First-principles data

| crystal | system | theory | remark | C_Q (e²qQ/h) of ⁷¹Ga [MHz] | quadrupolar asymmetry parameter ηQ |
|---|---|---|---|---|---|
| a-InGaZnO (In:Ga:Zn = 1:3:6) | Ga atom (neighbours O at 1.82, 1.84, 1.85 and 1.88 Å; nearest metal Zn at 2.84 Å; 3.35 Å from the defect) at an O vacancy (charge +2; the missing O was bonded to 1 Ga and 3 Zn; nearest metals Zn at 2.2 Å, Ga at 2.3 Å, Zn at 2.5 Å, Zn at 2.6 Å and Ga at 3.1 Å) | r²SCAN | such values missed their lab check; a learned potential made the glass; includes a lasting rearrangement of the glass | 18.0 | 0.74 |
| amorphous form of Ga2O3 | Ga atom (bonded to 4 O at 1.83 to 1.93 Å), quenched sample no. 6, free of defects | r²SCAN | such values missed their lab check; a learned potential made the glass | 16.9 | 0.43 |